{"compound": "bare TiN(100)", "system": "surface Ti atom (bonded to 5 N, and to B of the adsorbate; level with the adsorbate-free surface's top heavy atom) beside the adsorbed product of the step B2H6 → H* + B2H5* (B2H6 dissociates at its B-H bond), coverage 0.86 per nm²", "method": "RPBE ΔSCF on r²SCAN+rVV10 geometries", "remark": "its lab check passed, but had no case like this; the product may have lower forms", "ΔBE(Ti 2p3/2) vs. the substrate peak [eV]": 0.08}
{"compound": "bare, unpassivated (110) InAs", "system": "Ti atom (in Cl3Ti; bonded to 3 Cl, and to As of the surface) of the adsorbed product of the step TiCl4 → TiCl3* + Cl*, adsorption density 0.64 nm⁻²", "method": "r²SCAN ΔSCF on r²SCAN+rVV10 geometries", "remark": "not checked against measurements; the product may have lower forms; less sure, as electrons probably drifted into a level that the hole pulls down; less sure for a transition metal in a compound", "ΔEB(Ti 2p3/2) relative to Ti bound to 4 Cl in TiCl4(g) [eV]": -3.86, "final-state contribution to the Ti 2p3/2 core-level shift relative to Ti bonded to 4 Cl in gas-phase TiCl4 [eV]": -3.18}
{"compound": "bare rutile TiO2(110)", "system": "surface Ti atom (bonded to 4 O, and to 2 F of the adsorbate; 1.2 Å below the adsorbate-free surface's top heavy atom; Ti-O 1.78 to 2.08 Å, Ti-adsorbate F 1.98 to 2.06 Å) beside reacted MoF6 (split into F4MoO (with O from the slab, on O and Ti) and 2 × F (on Ti)), coverage 0.87 per nm²", "method": "PBEsol ΔSCF on r²SCAN+rVV10 geometries", "remark": "its lab check passed, but had no case like this; other products may be lower; less sure for a transition metal in a compound", "ΔBE(Ti 2p3/2) vs. the substrate peak [eV]": -0.04}
{"compound": "bare C54-phase TiSi2(001)", "system": "surface Ti atom (bonded to 8 Si, and to F of the adsorbate; 0.1 Å above the adsorbate-free surface's top heavy atom; one of 2 alike) beside intact adsorbed TiF4, adsorption density 0.64 nm⁻²", "method": "r²SCAN ΔSCF on r²SCAN+rVV10 geometries", "remark": "its lab check passed, but had no case like this; the thin slab distorts; the surface is metastable, as it has a lower form", "ΔBE(Ti 2p3/2) vs. the substrate peak [eV]": 0.93, "Ti 2p3/2 initial-state shift vs. the substrate line [eV]": 1.28, "ΔBE_final(Ti 2p3/2) vs. substrate peak [eV]": -0.35}
{"compound": "bare wurtzite ZnO(10-10) surface", "system": "Ti atom (in C9H21O3Ti; bonded to 3 O, and to 2 O and Zn of the surface) of the adsorbed product of the step Ti(OiPr)4 → Ti(OiPr)3* + OiPr*, adsorption density 0.75 nm⁻²", "method": "PBEsol ΔSCF on r²SCAN+rVV10 geometries", "remark": "not checked against measurements; the product may have lower forms; less sure, as electrons probably drifted into a level that the hole pulls down; less sure for a transition metal in a compound", "core-level Ti 2p3/2 binding-energy shift (relative to Ti bonded to 4 O in gaseous Ti(OiPr)4) [eV]": 0.53}
{"compound": "pristine aluminum (111) substrate", "system": "Ti atom (in Cl3Ti; bonded to 3 Cl, and to 4 Al of the surface) of the adsorbed product of the step TiCl4 → TiCl3* + Cl*, adsorption density 0.91 nm⁻²", "method": "r²SCAN ΔSCF on r²SCAN+rVV10 geometries", "remark": "not checked against measurements; the product may have lower forms; less sure for a transition metal in a compound", "work-function-corrected Ti 2p3/2 binding energy shift vs. Ti with 4 bonded Cl neighbours in TiCl4 vapour (Φ of the adsorbate-free surface added) [eV]": -7.05, "initial-state Ti 2p3/2 binding energy shift (vs. Ti bound to 4 Cl in gaseous TiCl4, work function of the adsorbate-free surface added) [eV]": -2.39, "final-state (FS) term of the Ti 2p3/2 CLS (ref. Ti bound to 4 Cl in TiCl4 gas, adsorbate-free surface WF added) [eV]": -4.66}